Simulation summary

the gas-phase oxidative addition Ir(CH2CHCH2)(CO)3 + H2 → IrH2(CH2CHCH2)(CO)3 by PW6B95-D3(BJ) on a saddle from the learned potential OrbMol-v2 (remark: not checked against measurements; DFT didn't confirm this saddle) => transition-state electronic energy relative to the separated reactants (singlet path, step 1 of 2) 61.5 kJ/mol, transition-state electronic energy relative to the separated reactants (singlet path, step 2 of 2) 59.0 kJ/mol
gas-phase reaction HfCpCl3 + Si(OH)3(Si(OH)3) → Hf(Si(OH)3)Cl3 + Si(OH)3(cyclo[CHCHCHCHCH]), second reactant: a molecular model of an oxygen vacancy, which is an Si-Si bond; surface modeled: silica by PW6B95-D3(BJ) on a saddle from the learned potential OrbMol-v2 (remark: not checked against measurements; DFT didn't confirm this saddle) => transition-state electronic energy relative to the separated reactants (singlet path, step 1 of 2) 145.5 kJ/mol, transition-state electronic energy relative to the separated reactants (singlet path, step 2 of 2) 140.7 kJ/mol
the gas-phase ligand exchange RuH2Cl2 + SiH4 → RuH3Cl + SiH3Cl by r²SCAN-D4 on a saddle from the learned potential OrbMol-v2 (remark: not checked against measurements; DFT didn't confirm this saddle) => transition-state electronic energy relative to the separated reactants (singlet path, step 1 of 2) 38.6 kJ/mol, transition-state electronic energy relative to the separated reactants (triplet path) 95.3 kJ/mol
insertion channel of the gas-phase SiF2 + B(CH3)3 reaction leading to CH3B(CH3)SiF2CH3 by ωB97M-V on a saddle from the learned potential OrbMol-v2 (remark: not checked against measurements; DFT didn't confirm this saddle) => transition-state electronic energy relative to the separated reactants (singlet path) -4.6 kJ/mol
metathesis reaction Ti(CH3)3Cl + Al(CH3)3 → Ti(CH3)4 + Al(CH3)2Cl in the gas phase by r²SCAN-D4 on a saddle from the learned potential OrbMol-v2 (remark: not checked against measurements; DFT didn't confirm this saddle) => transition-state electronic energy relative to the separated reactants (singlet path) -38.3 kJ/mol
protolysis reaction ZrF4(g) + (CH3)2NNH2(g) → Zr(CH3N(CH3)NH)F3(g) + HF(g) by PW6B95-D3(BJ) on a saddle from the learned potential OrbMol-v2 (remark: not checked against measurements; DFT didn't confirm this saddle) => transition-state electronic energy relative to the separated reactants (singlet path) 22.4 kJ/mol
homogeneous gas reaction SiH(CH3)3 + F → Si(CH3)3 + HF (abstraction by F) by PW6B95-D3(BJ) on a saddle from the learned potential OrbMol-v2 (remark: not checked against measurements; DFT didn't confirm this saddle) => transition-state electronic energy relative to the separated reactants (doublet path) -10.5 kJ/mol
reaction of WCl3I3 with HI to form WCl2I4 and HCl in the gas phase by r²SCAN-D4 on a saddle from the learned potential OrbMol-v2 (remark: not checked against measurements; DFT didn't confirm this saddle) => transition-state electronic energy relative to the separated reactants (singlet path) 87.9 kJ/mol
metathesis reaction RhF6 + Al(C2H5)3 → Rh(C2H5)F5 + Al(C2H5)2F in the gas phase by PW6B95-D3(BJ) on a saddle from the learned potential OrbMol-v2 (remark: not checked against measurements; DFT didn't confirm this saddle) => transition-state electronic energy relative to the separated reactants (quartet path) -278.0 kJ/mol
the gas-phase oxidative addition W(CO)5 + PH3 → WH(PH2)(CO)5 by PW6B95-D3(BJ) on a saddle from the learned potential OrbMol-v2 (remark: not checked against measurements; DFT didn't confirm this saddle) => transition-state electronic energy relative to the separated reactants (singlet path, step 2 of 2) -21.9 kJ/mol
gas-phase reaction Hf(CH3O)3Cp + Si(OH)3(Si(OH)3) → Hf(Si(OH)3)(CH3O)2Cp + Si(OH)3(OCH3), second reactant: a molecular model of an oxygen vacancy, which is an Si-Si bond; surface modeled: silica by r²SCAN-D4 on a saddle from the learned potential OrbMol-v2 (remark: not checked against measurements; DFT didn't confirm this saddle) => transition-state electronic energy relative to the separated reactants (singlet path, step 2 of 2) -10.2 kJ/mol
reaction of RuF5 with Si2Cl6 to form Ru(SiCl3)F4 and SiCl3F in the gas phase by r²SCAN-D4 on a saddle from the learned potential OrbMol-v2 (remark: not checked against measurements; DFT didn't confirm this saddle) => transition-state electronic energy relative to the separated reactants (quartet path, step 1 of 2) -34.0 kJ/mol, transition-state electronic energy relative to the separated reactants (quartet path, step 2 of 2) -67.6 kJ/mol
gas-phase GeH4 activation by W(CO)5 through oxidative addition to yield WH(GeH3)(CO)5 by PW6B95-D3(BJ) on a saddle from the learned potential OrbMol-v2 (remark: not checked against measurements; DFT didn't confirm this saddle) => transition-state electronic energy relative to the separated reactants (singlet path, step 2 of 2) 174.4 kJ/mol
the gas-phase reaction MoOCl4 + Si(OH)3(Si(OH)3) → MoO(Si(OH)3)Cl3 + SiCl(OH)3, second reactant: a molecular model of an oxygen vacancy, which is an Si-Si bond; surface modeled: silica by PBE0-D3(BJ) on a saddle from the learned potential OrbMol-v2 (remark: not checked against measurements; DFT didn't confirm this saddle) => transition-state electronic energy relative to the separated reactants (singlet path) 97.1 kJ/mol
gas-phase oxidative addition Rh(MeCp) + CH4 → RhH(MeCp)(CH3) by ωB97M-V on a saddle from the learned potential OrbMol-v2 (remark: not checked against measurements; DFT didn't confirm this saddle) => transition-state electronic energy relative to the separated reactants (triplet path, step 1 of 2) 256.4 kJ/mol
reaction of RhH(CO)4 with CH3SH to form Rh(CH3S)(CO)4 and H2 in the gas phase by ωB97M-V on a saddle from the learned potential OrbMol-v2 (remark: not checked against measurements; DFT didn't confirm this saddle) => transition-state electronic energy relative to the separated reactants (singlet path) 273.8 kJ/mol
the gas-phase reaction MoH2Cp2 + cyclo[NHSiH2NHSiH2] → MoH(NHSiH2NHSiH3)Cp2, second reactant: a molecular model of a silazane ring of two Si; surface modeled: silicon nitride by r²SCAN-D4 on a saddle from the learned potential OrbMol-v2 (remark: not checked against measurements; DFT didn't confirm this saddle; a structure keeps a stray imaginary mode) => transition-state electronic energy relative to the separated reactants (singlet path) 142.6 kJ/mol
the gas-phase ligand exchange Ti(CH3)Cl3 + AlI3 → TiCl3I + Al(CH3)I2 by r²SCAN-D4 on a saddle from the learned potential OrbMol-v2 (remark: not checked against measurements; DFT didn't confirm this saddle) => transition-state electronic energy relative to the separated reactants (singlet path) 13.4 kJ/mol